DFT results

orthorhombic Ag13Al3 (Amm2) was studied in r2SCAN, where its mean net atomic charge of Ag from Bader analysis equals -0.22 e and its mean net atomic charge of Al from Bader analysis equals 0.96 e.
Within r²SCAN+U, tetragonal Li6CrO5Br (I-4m2) is found to have a T_Curie of 1.6 K, a molecular-field ordering temperature of 2.4 K, a Weiss temperature of 2.4 K, an energy width of the spin-wave spectrum of 2.7 meV, a D_sw of 4.5 meV Å² and an A_ex of 0.01 pJ/m.
orthorhombic MgCuAl (Imma) was studied in r2SCAN, where its absorption cross section per unit volume of a small sphere in water from 400 to 700 nm equals 9.1 μm²/μm³ and its absorption cross section per unit volume of a small sphere in water from 700 to 1350 nm equals 2.7 μm²/μm³.
Cu3O3F (P-1) was studied in r²SCAN shifted to the HSE06 gap, where its zero-frequency electronic refractive index equals 3.27, its electronic dielectric constant equals 10.7, its refractive index n (λ = 589 nm) equals 3.23, its birefringence in the long-wavelength limit equals 0.474, its Δn at 589 nm equals 1.444 and its direct absorption edge (α = 1 μm⁻¹) equals 1.49 eV.